First-principles data

Task: estimate the MACE-MPA-0 (machine-learned potential) result for HfV₃Si₂C₆ (No. 156).
Answer: elastic constant C11 268.9 GPa, elastic constant C12 142.1 GPa, elastic constant C13 109.3 GPa, elastic constant C33 251.2 GPa and elastic constant C44 -35.14 GPa

Task: estimate the DFT-LDA result for ZnIn₂GeO₆ (No. 164).
Answer: elastic constant C11 178.3 GPa, elastic constant C12 118.5 GPa, elastic constant C13 68.62 GPa, elastic constant C33 88.13 GPa and elastic constant C44 -2.12 GPa

Q: What does MACE-MPA-0 (machine-learned potential) give for YHfPtPd (No. 216)?
A: The elastic constant C11 is 166.6 GPa, the elastic constant C12 is 111.2 GPa and the elastic constant C44 is -129.7 GPa.

Q: What does DFT (PBEsol) give for Sr2RuBO6 (Fm-3m) (remark: not the ground state; doubtful)?
A: The elastic constant C11 is 108.9 GPa, the elastic constant C12 is 245.9 GPa and the elastic constant C44 is 140.3 GPa.

Task: estimate the DFT (PBEsol) result for TiAuSi₂ (No. 123) (remark: doubtful: the cell is unstable against strain in DFT).
Answer: elastic constant C11 145.5 GPa, elastic constant C12 185.4 GPa, elastic constant C13 113.1 GPa, elastic constant C33 225.9 GPa and elastic constant C44 40.47 GPa

Task: estimate the PET-OMAD-S (machine-learned potential) result for LaSbO₃ (No. 160).
Answer: elastic constant C11 76.60 GPa, elastic constant C12 78.69 GPa, elastic constant C13 20.14 GPa, elastic constant C33 25.48 GPa and elastic constant C44 -1.78 GPa

Q: What does PET-MAD-S 1.6 (machine-learned potential) give for B₇NP₆ (No. 119)?
A: The elastic constant C11 is 415.2 GPa, the elastic constant C12 is 29.63 GPa, the elastic constant C13 is 93.60 GPa, the elastic constant C33 is 371.9 GPa and the elastic constant C44 is -8732 GPa.

Q: What does DFT (PBEsol) give for Cd3SnTe4 (I-42m) (remark: doubtful: the cell is unstable against strain in DFT)?
A: The elastic constant C11 is 43.22 GPa, the elastic constant C12 is 34.07 GPa, the elastic constant C13 is 33.53 GPa, the elastic constant C33 is 43.86 GPa and the elastic constant C44 is -7.72 GPa.

Q: What does DFT (PBEsol) give for LaAgCdSb₂ (No. 156) (remark: doubtful: the cell is unstable against strain in DFT)?
A: The elastic constant C11 is 104.3 GPa, the elastic constant C12 is 42.67 GPa, the elastic constant C13 is 38.81 GPa, the elastic constant C33 is 87.45 GPa and the elastic constant C44 is -10.68 GPa.

Q: What does SevenNet-0 (machine-learned potential) give for Rh₂CuSi₂ (No. 127)?
A: The elastic constant C11 is 176.8 GPa, the elastic constant C12 is 241.4 GPa, the elastic constant C13 is 169.1 GPa, the elastic constant C33 is 269.5 GPa and the elastic constant C44 is 39.20 GPa.

Task: estimate the HSE06 hybrid DFT result for La3LuAu4O4 (I4mm).
Answer: elastic constant C11 148.0 GPa, elastic constant C12 40.21 GPa, elastic constant C13 57.05 GPa, elastic constant C33 112.6 GPa and elastic constant C44 -3.00 GPa

Task: estimate the MACE-MPA-0 (machine-learned potential) result for Sc₃O₄Br (No. 123) (remark: doubtful: the cell is unstable against strain in DFT).
Answer: elastic constant C11 217.0 GPa, elastic constant C12 78.59 GPa, elastic constant C13 -0.85 GPa, elastic constant C33 86.34 GPa and elastic constant C44 -18.77 GPa

Q: What does DFT (PBEsol) give for Rh₃PtAl₄ (No. 123) (remark: doubtful: the cell is unstable against strain in DFT)?
A: The elastic constant C11 is 217.1 GPa, the elastic constant C12 is 251.6 GPa, the elastic constant C13 is 159.5 GPa, the elastic constant C33 is 313.5 GPa and the elastic constant C44 is 109.8 GPa.

Task: estimate the PET-MAD-S 1.6 (machine-learned potential) result for KClF₂ (No. 166).
Answer: elastic constant C11 29.90 GPa, elastic constant C12 13.61 GPa, elastic constant C13 15.78 GPa, elastic constant C33 27.32 GPa and elastic constant C44 -3.65 GPa

Q: What does DFT (PBEsol) give for Li2AlF5 (P4/mmm) (remark: doubtful: the cell is unstable against strain in DFT)?
A: The elastic constant C11 is 78.60 GPa, the elastic constant C12 is 4.42 GPa, the elastic constant C13 is 5.01 GPa, the elastic constant C33 is 180.2 GPa and the elastic constant C44 is -50.88 GPa.

Q: What does PET-MAD-S 1.6 (machine-learned potential) give for BaWF₆ (No. 149)?
A: The elastic constant C11 is 15.31 GPa, the elastic constant C12 is 19.79 GPa, the elastic constant C13 is 25.09 GPa, the elastic constant C33 is 51.57 GPa and the elastic constant C44 is 7.27 GPa.